First-principles data

PBEsol (partly with r2SCAN force constants) + T-matrix and Boltzmann transport run on diamond-cubic Ge (space group Fd-3m), Te(Ge) defect, q = +1, S = 1/2, n_def = 1 × 10²⁰ cm⁻³, no scattering by free electrons or holes (remark: the same calculation in r2SCAN missed its lab check on dopants that give free carriers; leaves out scattering by the defect's spin or reorientation; from a small supercell, whose images affect the defect strongly; the host's gap nearly or wholly closes in this functional) finished: average inverse relaxation time for phonon-defect scattering at 0.5 THz = 0.049 ns⁻¹, average inverse relaxation time for phonon-defect scattering at 1 THz = 1.0 ns⁻¹, average inverse relaxation time for phonon-defect scattering at 1.5 THz = 16 ns⁻¹, average inverse relaxation time for phonon-defect scattering at 2 THz = 52 ns⁻¹, average inverse relaxation time for phonon-defect scattering at 3 THz = 33 ns⁻¹, average inverse relaxation time for phonon-defect scattering at 4 THz = 35 ns⁻¹
r2SCAN + T-matrix and Boltzmann transport run on zinc-blende ZnSe (space group F-43m), C(Se) defect, charge state -2, free-carrier scattering neglected, defect concentration 1 × 10²⁰ cm⁻³ (remark: this method missed its lab check on dopants that give free carriers; the defect's scattering is probably a little low) finished: average inverse relaxation time for phonon-defect scattering at 0.5 THz = 0.043 ns⁻¹, average inverse relaxation time for phonon-defect scattering at 1 THz = 0.74 ns⁻¹, average inverse relaxation time for phonon-defect scattering at 1.5 THz = 5.3 ns⁻¹, average inverse relaxation time for phonon-defect scattering at 2 THz = 52 ns⁻¹, average inverse relaxation time for phonon-defect scattering at 3 THz = 110 ns⁻¹
r2SCAN + T-matrix and Boltzmann transport run on wurtzite ZnO, Pb(Zn) defect, neutral charge state, defect density 1×10²⁰ cm⁻³ (remark: this method missed its lab check) finished: average inverse relaxation time for phonon-defect scattering at 1.5 THz = 230 ns⁻¹, average inverse relaxation time for phonon-defect scattering at 2 THz = 48 ns⁻¹, average inverse relaxation time for phonon-defect scattering at 3 THz = 52 ns⁻¹, average inverse relaxation time for phonon-defect scattering at 4 THz = 50 ns⁻¹
r2SCAN + T-matrix and Boltzmann transport run on tetragonal GeO2, H(i) defect, charge state +1, free-carrier scattering neglected, defect concentration 1 × 10²⁰ cm⁻³ (remark: this method missed its lab check on dopants that give free carriers; the defect's scattering is probably a little low) finished: average inverse relaxation time for phonon-defect scattering at 1.5 THz = 0.12 ns⁻¹, average inverse relaxation time for phonon-defect scattering at 2 THz = 0.35 ns⁻¹, average inverse relaxation time for phonon-defect scattering at 3 THz = 2.0 ns⁻¹, average inverse relaxation time for phonon-defect scattering at 4 THz = 8.7 ns⁻¹, average inverse relaxation time for phonon-defect scattering at 6 THz = 30 ns⁻¹, average inverse relaxation time for phonon-defect scattering at 8 THz = 31 ns⁻¹
PBEsol (partly with r2SCAN force constants) + T-matrix and Boltzmann transport run on rhombohedral zinc indium gallium oxide ZnInGaO4 (space group R3m), gallium vacancies, ordered model, q = -3, n_def = 1×10²⁰ cm⁻³, without phonon-carrier scattering (remark: the same calculation in r2SCAN missed its lab check on dopants that give free carriers; the defect's scattering is probably a little low; the real, disordered material conducts heat much less well; a lower structure may have been missed; this charge state may not be the stable one) finished: average inverse relaxation time for phonon-defect scattering at 0.5 THz = 0.16 ns⁻¹, average inverse relaxation time for phonon-defect scattering at 1 THz = 2.7 ns⁻¹, average inverse relaxation time for phonon-defect scattering at 1.5 THz = 18 ns⁻¹, average inverse relaxation time for phonon-defect scattering at 2 THz = 110 ns⁻¹
r2SCAN + T-matrix and Boltzmann transport run on alpha-Al2O3 (space group R-3c), Fe(i) defect, q = +3, S = 1/2, n_def = 1 × 10²⁰ cm⁻³, no scattering by free electrons or holes (remark: this method missed its lab check on dopants that give free carriers; the defect's scattering is probably a little low; leaves out scattering by the defect's spin or reorientation) finished: average inverse relaxation time for phonon-defect scattering at 2 THz = 2.5 ns⁻¹, average inverse relaxation time for phonon-defect scattering at 3 THz = 13 ns⁻¹, average inverse relaxation time for phonon-defect scattering at 4 THz = 46 ns⁻¹, average inverse relaxation time for phonon-defect scattering at 6 THz = 300 ns⁻¹, average inverse relaxation time for phonon-defect scattering at 8 THz = 230 ns⁻¹, average inverse relaxation time for phonon-defect scattering at 12 THz = 240 ns⁻¹
r2SCAN + T-matrix and Boltzmann transport run on cubic diamond (C), Y(C) defect, charge state +1, free-carrier scattering neglected, defect concentration 1 × 10²⁰ cm⁻³ (remark: this method missed its lab check on dopants that give free carriers; rough, as its electronic state depends on the k-points; rough, as a distortion around the defect is nearly unstable; its structure depends on the supercell's size) finished: average inverse relaxation time for phonon-defect scattering at 4 THz = 3.7 ns⁻¹, average inverse relaxation time for phonon-defect scattering at 6 THz = 21 ns⁻¹, average inverse relaxation time for phonon-defect scattering at 8 THz = 290 ns⁻¹, average inverse relaxation time for phonon-defect scattering at 12 THz = 84 ns⁻¹, average inverse relaxation time for phonon-defect scattering at 16 THz = 170 ns⁻¹, average inverse relaxation time for phonon-defect scattering at 24 THz = 160 ns⁻¹
r2SCAN + T-matrix and Boltzmann transport run on alpha-GaN, Na(i) defect, charge state +1, free-carrier scattering neglected, defect concentration 1 × 10²⁰ cm⁻³ (remark: this method missed its lab check on dopants that give free carriers; the defect's scattering is probably a little low) finished: average inverse relaxation time for phonon-defect scattering at 1 THz = 0.036 ns⁻¹, average inverse relaxation time for phonon-defect scattering at 1.5 THz = 0.19 ns⁻¹, average inverse relaxation time for phonon-defect scattering at 2 THz = 0.63 ns⁻¹, average inverse relaxation time for phonon-defect scattering at 3 THz = 4.0 ns⁻¹, average inverse relaxation time for phonon-defect scattering at 4 THz = 44 ns⁻¹, average inverse relaxation time for phonon-defect scattering at 6 THz = 89 ns⁻¹
PBEsol (partly with r2SCAN force constants) + T-matrix and Boltzmann transport run on 4H-SiC (space group P63mc), Ni(i) defect, 4H polytype, Q = +1 e, 1 unpaired electron(s), no phonon scattering by free carriers, 1×10²⁰ cm⁻³ of the defect (remark: the same calculation in r2SCAN missed its lab check on dopants that give free carriers; the defect's scattering is probably a little low; leaves out scattering by the defect's spin or reorientation; rough, as its electronic state depends on the k-points; sensitive to a small gap between the defect's levels) finished: average inverse relaxation time for phonon-defect scattering at 2 THz = 0.65 ns⁻¹, average inverse relaxation time for phonon-defect scattering at 3 THz = 7.8 ns⁻¹, average inverse relaxation time for phonon-defect scattering at 4 THz = 270 ns⁻¹, average inverse relaxation time for phonon-defect scattering at 6 THz = 120 ns⁻¹, average inverse relaxation time for phonon-defect scattering at 8 THz = 83 ns⁻¹, average inverse relaxation time for phonon-defect scattering at 12 THz = 69 ns⁻¹
PBEsol (partly with r2SCAN force constants) + T-matrix and Boltzmann transport run on monoclinic Ga2O3, Si(i) defect, charge state +4, free-carrier scattering neglected, defect concentration 1 × 10²⁰ cm⁻³ (remark: the same calculation in r2SCAN missed its lab check on dopants that give free carriers; the defect's scattering is probably a little low; the longest shear waves are probably too slow; rough, as a distortion around the defect is nearly unstable) finished: average inverse relaxation time for phonon-defect scattering at 1 THz = 460 ns⁻¹
HSE06 (partly with r2SCAN force constants) + T-matrix and Boltzmann transport run on cubic BN (space group F-43m), Co(B) defect, 1×10^20 uncharged defects per cm³, each with 2 unpaired electrons (remark: the same calculation in r2SCAN missed its lab check; leaves out scattering by the defect's spin or reorientation; rough, as its electronic state depends on the k-points; the force constants are rough) finished: average inverse relaxation time for phonon-defect scattering at 3 THz = 2.6 ns⁻¹, average inverse relaxation time for phonon-defect scattering at 4 THz = 15 ns⁻¹, average inverse relaxation time for phonon-defect scattering at 6 THz = 640 ns⁻¹, average inverse relaxation time for phonon-defect scattering at 8 THz = 230 ns⁻¹, average inverse relaxation time for phonon-defect scattering at 12 THz = 180 ns⁻¹, average inverse relaxation time for phonon-defect scattering at 16 THz = 150 ns⁻¹
PBEsol (partly with r2SCAN force constants) + T-matrix and Boltzmann transport run on baddeleyite (ZrO2), Fe(i) defect, q = +3, S = 3/2, without phonon–carrier scattering, n_def = 1×10²⁰ cm⁻³ (remark: the same calculation in r2SCAN missed its lab check on dopants that give free carriers; the defect's scattering is probably a little low; leaves out scattering by the defect's spin or reorientation; the host's anharmonic force constants fit less well than usual) finished: average inverse relaxation time for phonon-defect scattering at 1.5 THz = 5.4 ns⁻¹, average inverse relaxation time for phonon-defect scattering at 2 THz = 15 ns⁻¹, average inverse relaxation time for phonon-defect scattering at 3 THz = 100 ns⁻¹, average inverse relaxation time for phonon-defect scattering at 4 THz = 130 ns⁻¹, average inverse relaxation time for phonon-defect scattering at 6 THz = 170 ns⁻¹, average inverse relaxation time for phonon-defect scattering at 8 THz = 180 ns⁻¹